Q: What does PBEsol+D3(BJ) give for orthorhombic Ba1 I1 Te1 (Immm)?
A: The electron effective mass is 0.40 electron masses.

Q: What does r2SCAN+D4 give for tetragonal Al1 In2 P1 Sb2 (I-4m2)?
A: The electron effective mass is 0.07 electron masses.

Q: What does DFT (r2SCAN) give for AlIn3Ga6P10 (P1) (remark: doubtful)?
A: The electron effective mass is 0.35 electron masses.

Q: What does optB88-vdW give for monoclinic Br2 Cl1 Y1 (C2/m) (remark: doubtful)?
A: The electron effective mass is 1.04 electron masses.

Q: What does hybrid DFT (HSE06) give for tetragonal Al4 Ge1 Sn1 Te2 (I-4)?
A: The electron effective mass is 0.20 electron masses.

Task: estimate the HSE06+D3 result for trigonal Ga1 Ge1 Sb1 Se1 (P3m1) (remark: doubtful: the cells may differ in a second way, such as a distortion that only some of them made, so their differences needn't come from the stated change).
Answer: electron effective mass 0.15 electron masses

Q: What does DFT-PBEsol give for cubic Ba2 O6 Sn1 Ti1 (Fm-3m)?
A: The electron effective mass is 0.47 electron masses.

Q: What does GLLB-SC give for tetragonal Cd2 Ge1 P4 Si1 (I-4)?
A: The electron effective mass is 0.26 electron masses.

Task: estimate the r2SCAN+rVV10 result for a freestanding sheet of rhombohedral Pt1 S6 Sn1 Ti1 (R3) (1L nanosheet).
Answer: electron effective mass 0.97 electron masses

Q: What does DFT (r2SCAN) give for RaAg2SiSe4 (I222)?
A: The electron effective mass is 0.22 electron masses.

Q: What does vdW-DF-C09 give for Ca4Tl4S4Br3Cl (R3m)?
A: The electron effective mass is 1.28 electron masses.

Q: What does DFT (LDA) give for monoclinic Al1 Ga2 Li3 S6 (Cm) (remark: doubtful)?
A: The electron effective mass is 0.37 electron masses.

Task: estimate the PBEsol+D3(BJ) result for orthorhombic P2 Zn1 (Pna2₁).
Answer: electron effective mass 0.47 electron masses

Task: estimate the TM result for orthorhombic Al1 In1 S3 (Cmc2₁).
Answer: electron effective mass 0.35 electron masses

Task: estimate the DFT-PBEsol result for Sr4TeSeH4 (P2/m) (remark: doubtful: it relaxed to a cell whose proportions differ from the given one's by over 8%).
Answer: electron effective mass 0.40 electron masses

Q: What does hybrid DFT (HSE06) give for monoclinic C3 Co1 N1 P2 Sr3 (Pm)?
A: The electron effective mass is 1.82 electron masses.

Task: estimate the rev-vdW-DF2 result for a freestanding sheet of hexagonal Se2 Zr1 (P6₃mc) (2-layer stack).
Answer: electron effective mass 0.35 electron masses

Task: estimate the DFT-PBEsol result for MgTiO₃ perovskite (Pnma).
Answer: electron effective mass 0.90 electron masses

Task: estimate the rVV10 result for trigonal Cl1 Sb1 Te1 (P3m1).
Answer: electron effective mass 0.15 electron masses

Q: What does DFT (r2SCAN) give for trigonal Cs1 I1 O6 Ti1 (P312)?
A: The electron effective mass is 0.87 electron masses.

Task: estimate the DFT (r2SCAN) result for cubic B3 Li1 N6 Sr4 (Im-3m).
Answer: electron effective mass 0.39 electron masses

Task: estimate the MS-PBEl result for triclinic Fe2 S1 Sb2 Se1 (P-1) (remark: doubtful).
Answer: electron effective mass 1.93 electron masses

Task: estimate the r2SCAN+D3(BJ)+SOC result for rhombohedral Mo1 S1 Se1 (R3m).
Answer: electron effective mass 0.64 electron masses

Q: What does SCAN+rVV10 give for monoclinic Mo2 S3 Te1 (P2/m)?
A: The electron effective mass is 0.62 electron masses.

Task: estimate the r2SCAN+D3(BJ) result for a freestanding sheet of rhombohedral S1 Sb2 Te2 (R-3m) (2-layer stack).
Answer: electron effective mass 0.11 electron masses

Q: What does DFT (r2SCAN) give for Li4IrO4 (I4/m) (remark: not the ground state; doubtful)?
A: The electron effective mass is 5.07 electron masses.

Q: What does DFT-PBEsol give for K2Sb2STe2Se (P1)?
A: The electron effective mass is 0.35 electron masses.

Q: What does DFT (r2SCAN) give for tetragonal Ge1 O4 Zr1 (P4/nbm)?
A: The electron effective mass is 1.20 electron masses.

Task: estimate the r2SCAN+D4 result for a freestanding sheet of rhombohedral Bi1 Sb1 Se1 Te2 (R-3m) (3-layer stack).
Answer: electron effective mass 0.10 electron masses

Task: estimate the DFT (LDA) result for WMoS3Se (C2/m).
Answer: electron effective mass 0.57 electron masses

Q: What does DFT (r2SCAN) give for rhombohedral Bi3 Cs4 Na4 Sb1 Tl4 (R3m) (remark: doubtful: the result may have an error that comes from the set-up or the analysis)?
A: The electron effective mass is 0.33 electron masses.

Task: estimate the DFT-PBEsol result for triclinic Ge6 Mg5 O24 Zn7 (P1).
Answer: electron effective mass 0.33 electron masses